Simulation summary

r²SCAN+rVV10 predicts that Na2CaCdSb2 (space group Pmc21) has an EFG Vzz (Ca) of 0.73 ×10²¹ V/m², an EFG asymmetry parameter η at the Ca site of 0.58, a Ca NQCC (absolute value) of 0.719 MHz, a max. NQR freq. (Ca) of 0.149 MHz, an EFG Vzz (Cd) of 5.19 ×10²¹ V/m² and an EFG asymmetry parameter η at the Cd site of 0.79.
DFT-r2SCAN predicts that ZnPdTeO6 (space group P-31c) has an EFG Vzz (Zn) of -0.60 ×10²¹ V/m², an EFG asymmetry parameter η at the Zn site of 0.00, a Zn NQCC (absolute value) of 1.76 MHz, a max. NQR freq. (Zn) of 0.529 MHz, an EFG Vzz (Te) of 5.83 ×10²¹ V/m² and an EFG asymmetry parameter η at the Te site of 0.00.
DFT-r2SCAN predicts that SrAlGeF (space group No. 129) has an EFG Vzz (F) of 0.57 ×10²¹ V/m² and an EFG asymmetry parameter η at the F site of 0.00.
DFT-r2SCAN predicts that YHf2NiCu2Al3 (space group No. 38) has an EFG Vzz (Y) of -4.80 ×10²¹ V/m², an EFG asymmetry parameter η at the Y site of 0.86, an EFG Vzz (Hf) of -14.3 ×10²¹ V/m², an EFG asymmetry parameter η at the Hf site of 0.27, a Hf NQCC (absolute value) of 1162 MHz and a max. NQR freq. (Hf) of 247 MHz.
r²SCAN+rVV10 gives Cs2ReI2Br4 (space group I4/mmm) an EFG Vzz (Br) of 31.9 ×10²¹ V/m², an EFG asymmetry parameter η at the Br site of 0.04, a Br NQCC (absolute value) of 238 MHz and a max. NQR freq. (Br) of 119 MHz.
r²SCAN+rVV10 gives Rb2LaNpS4 (space group P2/m) an EFG Vzz (La) of 6.35 ×10²¹ V/m², an EFG asymmetry parameter η at the La site of 0.17, a La NQCC (absolute value) of 31.7 MHz and a max. NQR freq. (La) of 6.76 MHz.
DFT-r2SCAN gives VRhPd (space group No. 107) an EFG Vzz (V) of 0.96 ×10²¹ V/m², an EFG asymmetry parameter η at the V site of 0.09, a V NQCC (absolute value) of 1.20 MHz, a max. NQR freq. (V) of 0.257 MHz, an EFG Vzz (Rh) of 5.42 ×10²¹ V/m² and an EFG asymmetry parameter η at the Rh site of 0.08.
r²SCAN+rVV10 predicts that C10H22Cl2CuN2 (space group No. 5) has an EFG Vzz (N) of -6.15 ×10²¹ V/m², an EFG asymmetry parameter η at the N site of 0.05, a N NQCC (absolute value) of 3.04 MHz, a max. NQR freq. (N) of 2.32 MHz, an EFG Vzz (Cu) of -3.04 ×10²¹ V/m² and an EFG asymmetry parameter η at the Cu site of 0.22.
r²SCAN+rVV10 predicts that Tl2Cd3Br8 (space group No. 12) has an EFG Vzz (Tl) of -8.05 ×10²¹ V/m² and an EFG asymmetry parameter η at the Tl site of 0.13.
r²SCAN+rVV10 predicts that C32H28Cl2CuN4 (space group No. 2) has an EFG Vzz (Cu) of -3.20 ×10²¹ V/m², an EFG asymmetry parameter η at the Cu site of 0.89, a Cu NQCC (absolute value) of 17.0 MHz, a max. NQR freq. (Cu) of 9.57 MHz, an EFG Vzz (Cl) of 13.6 ×10²¹ V/m² and an EFG asymmetry parameter η at the Cl site of 0.35.
DFT-r2SCAN gives Ru2AlB2 (space group No. 139) an EFG Vzz (Ru) of -8.13 ×10²¹ V/m², an EFG asymmetry parameter η at the Ru site of 0.00, a Ru NQCC (absolute value) of 90.4 MHz, a max. NQR freq. (Ru) of 27.1 MHz, an EFG Vzz (Al) of 0.47 ×10²¹ V/m² and an EFG asymmetry parameter η at the Al site of 0.00.
r²SCAN+U gives RbMnW2O8 (space group No. 12) an EFG Vzz (Rb) of -4.75 ×10²¹ V/m², an EFG asymmetry parameter η at the Rb site of 0.12, a Rb NQCC (absolute value) of 15.3 MHz, a max. NQR freq. (Rb) of 7.69 MHz, an EFG Vzz (Mn) of -4.81 ×10²¹ V/m² and an EFG asymmetry parameter η at the Mn site of 0.06.
DFT-r2SCAN gives Cs3Na(O2)4 (space group No. 121) an EFG Vzz (Na) of -0.74 ×10²¹ V/m², an EFG asymmetry parameter η at the Na site of 0.05, a Na NQCC (absolute value) of 1.85 MHz and a max. NQR freq. (Na) of 0.928 MHz.
DFT-r2SCAN gives Am2(CN2)Cl2 (space group No. 12) an EFG Vzz (C) of -3.97 ×10²¹ V/m², an EFG asymmetry parameter η at the C site of 0.04, an EFG Vzz (N) of 1.40 ×10²¹ V/m², an EFG asymmetry parameter η at the N site of 0.05, a N NQCC (absolute value) of 0.691 MHz and a max. NQR freq. (N) of 0.526 MHz.
r²SCAN+rVV10 gives Bi2O3 (space group No. 60) an EFG Vzz (Bi) of -48.8 ×10²¹ V/m², an EFG asymmetry parameter η at the Bi site of 0.08, a Bi NQCC (absolute value) of 498 MHz and a max. NQR freq. (Bi) of 82.9 MHz.
DFT-r2SCAN gives YNiC2 (space group No. 38) an EFG Vzz (Y) of -1.91 ×10²¹ V/m², an EFG asymmetry parameter η at the Y site of 0.47, an EFG Vzz (Ni) of -0.94 ×10²¹ V/m², an EFG asymmetry parameter η at the Ni site of 0.78, a Ni NQCC (absolute value) of 3.69 MHz and a max. NQR freq. (Ni) of 2.02 MHz.
DFT-r2SCAN predicts that LaAgSi (space group Immm) has an EFG Vzz (La) of 2.58 ×10²¹ V/m², an EFG asymmetry parameter η at the La site of 0.57, a La NQCC (absolute value) of 12.8 MHz, a max. NQR freq. (La) of 2.66 MHz, an EFG Vzz (Ag) of 19.0 ×10²¹ V/m² and an EFG asymmetry parameter η at the Ag site of 0.12.
DFT-r2SCAN predicts that K4BaGe3O9 (space group C2) has an EFG Vzz (Ba) of -10.4 ×10²¹ V/m², an EFG asymmetry parameter η at the Ba site of 0.19, a Ba NQCC (absolute value) of 59.4 MHz and a max. NQR freq. (Ba) of 29.8 MHz.
DFT-r2SCAN gives Sn2AsS (space group R-3m) an EFG Vzz (Sn) of 1.45 ×10²¹ V/m², an EFG asymmetry parameter η at the Sn site of 0.00, an EFG Vzz (As) of 2.58 ×10²¹ V/m², an EFG asymmetry parameter η at the As site of 0.00, an As NQCC (absolute value) of 19.4 MHz and a max. NQR freq. (As) of 9.72 MHz.
DFT-r2SCAN predicts that La6MgZn3 (space group No. 11) has an EFG Vzz (Mg) of 0.34 ×10²¹ V/m², an EFG asymmetry parameter η at the Mg site of 0.03, a Mg NQCC (absolute value) of 1.65 MHz and a max. NQR freq. (Mg) of 0.495 MHz.
r²SCAN+U gives Ni2CrO2(BO3) ludwigite an EFG Vzz (Cr) of 3.50 ×10²¹ V/m², an EFG asymmetry parameter η at the Cr site of 0.65, a Cr NQCC (absolute value) of 12.7 MHz, a max. NQR freq. (Cr) of 6.77 MHz, an EFG Vzz (B) of 2.68 ×10²¹ V/m² and an EFG asymmetry parameter η at the B site of 0.08.
DFT-r2SCAN predicts that Y2MnGa8 (space group No. 123) has an EFG Vzz (Y) of -1.34 ×10²¹ V/m², an EFG asymmetry parameter η at the Y site of 0.00, an EFG Vzz (Mn) of 1.37 ×10²¹ V/m², an EFG asymmetry parameter η at the Mn site of 0.00, a Mn NQCC (absolute value) of 11.0 MHz and a max. NQR freq. (Mn) of 3.29 MHz.
r²SCAN+U predicts that ZnNiF6 (space group No. 148) has an EFG Vzz (Zn) of -0.84 ×10²¹ V/m², an EFG asymmetry parameter η at the Zn site of 0.00, a Zn NQCC (absolute value) of 2.49 MHz, a max. NQR freq. (Zn) of 0.748 MHz, an EFG Vzz (Ni) of 0.166 ×10²¹ V/m² and an EFG asymmetry parameter η at the Ni site of 0.00.
DFT-r2SCAN predicts that cryolite-type Na3ScCl6 has an EFG Vzz (Sc) of -0.54 ×10²¹ V/m², an EFG asymmetry parameter η at the Sc site of 0.31, a Sc NQCC (absolute value) of 2.86 MHz and a max. NQR freq. (Sc) of 0.606 MHz.